Computed values

With HSE, we obtain for Rh1 Si1 Ta1 (space group Pnma) (r2SCAN structure, axes b < a < c) a (ρ₀λ)_a, constant mean free path of 71.1 ×10⁻¹⁶ Ω m², a ρ₀λ product along b (constant mean free path approximation) of 44.6 ×10⁻¹⁶ Ω m², a product of bulk resistivity and electron mean free path for current along c, with constant mean free path of 64.4 ×10⁻¹⁶ Ω m² and a resistivity scaling figure of merit ρλ (constant-λ approximation, from orientation-averaged σ) of 57.7 ×10⁻¹⁶ Ω m².